DFT results

Ta2HfC3 (P-3m1)
functional: DFT-LDA
density of states N(E) averaged over approximately E_F ± 0.4 eV: 0.288 states/eV per atom

rock-salt ZrN (Fm-3m), neutral B interstitial, 32-atom cell
functional: DFT-LDA
density of states N(E) averaged over approximately E_F ± 0.4 eV: 0.285 states/eV per atom

Si3CGe2 (Imm2), P substitutional on Ge (P_Ge), 10% P doping
functional: DFT (PBE)
density of states N(E) averaged over approximately E_F ± 0.4 eV: 0.109 states/eV per atom

TaMoS2Se2 (P-6m2), Sb substituting for Mo, under -3% of biaxial strain in the (0001) plane (on the ordered crystal's own axes), 1 in 4
functional: DFT-LDA
remark: doubtful
density of states N(E) averaged over approximately E_F ± 0.4 eV: 0.584 states/eV per atom

In3GaBr3 (Pm-3m), Sn substituting for Ga, 1 in 4
functional: AM05
remark: doubtful
density of states N(E) averaged over approximately E_F ± 0.4 eV: 0.275 states/eV per atom

PtBaSb (P-6m2)
functional: r2SCAN meta-GGA
remark: doubtful
density of states N(E) averaged over approximately E_F ± 0.4 eV: 0.518 states/eV per atom

NbTa3 (Fm-3m)
functional: DFT (PBEsol)
density of states N(E) averaged over approximately E_F ± 0.4 eV: 1.299 states/eV per atom

RhCaO3 (Cmcm), N substitutional on O (N_O) (4-fold site), 16.7% N doping
functional: r2SCAN meta-GGA
density of states N(E) averaged over approximately E_F ± 0.4 eV: 0.217 states/eV per atom
degree of spin polarisation around E_F: 27.09 %
cell spin magnetic moment: 0.984 μ_B
maximum spin magnetic moment on a single atom: 0.289 μ_B

AlNiCoTi (P4mm), W substitutional on Ti (W_Ti), 25% W doping
functional: r2SCAN meta-GGA
density of states N(E) averaged over approximately E_F ± 0.4 eV: 0.745 states/eV per atom

MoTiS2Te2 (P3m1), neutral Ti on the Mo site (Ti_Mo), 24 atoms/cell
functional: rev-vdW-DF2
density of states N(E) averaged over approximately E_F ± 0.4 eV: 0.655 states/eV per atom

TaNb2Ge6 (C222)
functional: DFT (PBE)
density of states N(E) averaged over approximately E_F ± 0.4 eV: 0.344 states/eV per atom

CaCdPb (P-62m)
functional: r2SCAN meta-GGA
density of states N(E) averaged over approximately E_F ± 0.4 eV: 0.173 states/eV per atom

Fe4MnTa (P6_3mc)
functional: r2SCAN meta-GGA
density of states N(E) averaged over approximately E_F ± 0.4 eV: 0.463 states/eV per atom
degree of spin polarisation around E_F: -0.26 %
maximum spin magnetic moment on a single atom: 3.572 μ_B

Li5Al4 (C2/m), Zn substituting for Al (next to 3 Al and 11 Li), 1 in 32
functional: r²SCAN+rVV10
density of states N(E) averaged over approximately E_F ± 0.4 eV: 0.152 states/eV per atom

ZrBr3 (P6_3/mcm), Ti substitutional on Zr (Ti_Zr), 1/6 substitution
functional: DFT-LDA
remark: doubtful: the average over energy may be far from the value at the Fermi level itself, and can even change the other way
density of states N(E) averaged over approximately E_F ± 0.4 eV: 0.332 states/eV per atom
degree of spin polarisation around E_F: 26.84 %

Ni2CoIrSi4 (Pm)
functional: rSCAN
density of states N(E) averaged over approximately E_F ± 0.4 eV: 0.310 states/eV per atom

L10 PdPt, Pb substitutional on Pt (Pb_Pt), -0.5% equibiaxial strain parallel to (001), Pb doping level 25%
functional: SCAN
remark: doubtful
density of states N(E) averaged over approximately E_F ± 0.4 eV: 0.903 states/eV per atom

Sb2AsPF (C2/m)
functional: revPBE+D3(BJ)
density of states N(E) averaged over approximately E_F ± 0.4 eV: 0.180 states/eV per atom

MoSi2 (Fmmm)
functional: DFT (PBE)
density of states N(E) averaged over approximately E_F ± 0.4 eV: 0.124 states/eV per atom
directionally averaged bare plasma frequency: 2.338 eV
directionally averaged resistivity–mean free path product: 54.18 10⁻¹⁶ Ω m²

Li3Mg3Hg2 (P-6m2), Al substituting for Hg (site 2 of 2), 1 in 6
functional: DFT (PBE)
remark: doubtful
density of states N(E) averaged over approximately E_F ± 0.4 eV: 0.334 states/eV per atom

NiAs-type BiNi, (11-20) slab, 8.2 Å thick film
functional: DFT (PBEsol)
density of states N(E) averaged over approximately E_F ± 0.4 eV: 0.679 states/eV per atom

Mo3WSe2Te6, neutral W on the Te site (W_Te) (site 3 of 6) in a sheet, 24 atoms/cell
functional: r2SCAN meta-GGA
density of states N(E) averaged over approximately E_F ± 0.4 eV: 0.319 states/eV per atom

Nb4AsP3 (C2)
functional: rSCAN
remark: doubtful: the average over energy may be far from the value at the Fermi level itself, and can even change the other way
density of states N(E) averaged over approximately E_F ± 0.4 eV: 0.239 states/eV per atom

V2NbTa3N6 (P3)
functional: RPBE
density of states N(E) averaged over approximately E_F ± 0.4 eV: 0.210 states/eV per atom
ΔH_mix relative to TaVN2 (P-6) and TaNbN2 (P-6): 14.02 meV per atom